Calculated properties

* O6 Ru1 Sn1 Sr2 (#127): PBEsol magnetic moment 0.12 μB per atom
* Hf<sub>2</sub>CrN<sub>3</sub> (C2/c): PBEsol magnetic moment 0.33 μB per atom
* paraelectric hexagonal YMnO<sub>3</sub> (P6<sub>3</sub>/mmc), +1% biaxial strain in the (10-10) plane: PBE magnetic moment 0.80 μB per atom; vs experiment: YMnO3 (hexagonal, P63cm): saturation moment per atom 0.04 μB (in a saturating field, average per Mn over oxygen-deficient strained film on Al2O3 with coexisting ferromagnetic and antiferromagnetic regions, SQUID magnetometry)
* Cd<sub>2</sub>V<sub>4</sub>O<sub>9</sub>F<sub>2</sub> (Cm): r2SCAN magnetic moment 0.24 μB per atom
* Mn<sub>2</sub>Sb<sub>2</sub>Sn<sub>4</sub>O<sub>13</sub> (Imm2): r2SCAN magnetic moment 0.29 μB per atom
* CrGaO3 (R32), +2.25% biaxial strain in the (0001) plane: PBEsol magnetic moment 0.00 μB per atom
* MgCrPBr (Pmm2), +3% shear strain between [010] and [001]: revPBE magnetic moment 1.00 μB per atom
* LaYV2O6 (Pmn21), +4.5% shear strain between [001] and [100]: PBE+U magnetic moment 0.40 μB per atom
* Hf2MoTiO8 (Pm): HSE06 (remark: not the ground state) magnetic moment 0.17 μB per atom
* BiFeO3 (R3c): PBE (remark: not the ground state) magnetic moment 0.64 μB per atom; vs experiment: BiFeO3 (perovskite): saturation moment per atom 0.01 μB (in a saturating field, 5 K, weak ferromagnetism of canted antiferromagnet, epitaxial film, SQUID magnetometry)
* FeTe, freestanding sheet: PBEsol magnetic moment 1.17 μB per atom
* Heusler LiNi<sub>2</sub>Sn, on the lattice of MnNi2Sn: PBE magnetic moment 0.00 μB per atom
* VSe<sub>2</sub>, freestanding sheet: PBE (remark: doubtful) magnetic moment 0.20 μB per atom
* MoTiPb₂O₆ (Fm-3m, No. 225), constrained to the Ba₂TiMoO₆ lattice: PBEsol (remark: doubtful) magnetic moment 0.06 μB per atom
* Cu<sub>3</sub>ZnF<sub>8</sub> (Cmmm): PBEsol magnetic moment 0.25 μB per atom
* Ba<sub>2</sub>CrMnO<sub>6</sub> (P-3m1): PW91 magnetic moment 0.36 μB per atom
* HfZr<sub>2</sub>VO<sub>8</sub> (Amm2): r²SCAN+rVV10 magnetic moment 0.08 μB per atom
* LiNiO<sub>2</sub> (R-3m), at 10 GPa: PBEsol magnetic moment 0.25 μB per atom
* L12 MnNi<sub>3</sub>: r2SCAN magnetic moment 1.36 μB per atom; vs experiment: saturation moment per atom 1.02 μB (Cu3Au type (L1_2))
* CrTiHfN3 (I4mm): RPBE magnetic moment 0.35 μB per atom
* Mn<sub>6</sub>Pt<sub>5</sub>Cu (Pmmm): PBE magnetic moment 2.12 μB per atom
* NiAs-type CrTe, -3% biaxial strain in the (0001) plane: BLYP magnetic moment 1.99 μB per atom; vs experiment: unstrained CrTe (B8_1 (NiAs type), P63/mmc): saturation moment per atom 1.23 μB (given as 2S)
* MnCoNiPb (F-43m), on the lattice of MnCoNiSn: PBEsol magnetic moment 1.23 μB per atom
* TaVW2S8 (Pmm2): LDA magnetic moment 0.00 μB per atom